TiCoGa4Al (P4/mmm) | DFT (r2SCAN) | density 6.56 g/cm³ | energy above competing phases 45 meV/atom | cohesive energy 3.82 eV/atom | states at Fermi level 0.35 per eV per atom
SrLa3Al8 (R3m) | DFT (r2SCAN) | bulk modulus 65 GPa
CaP2O6N2H6(100) surface (P2_1/c) | r2SCAN+rVV10 | surface energy 0.8 J/m2
LuTi4C2O4(101) surface (P2/m) | DFT (r2SCAN) | surface energy 1.5 J/m2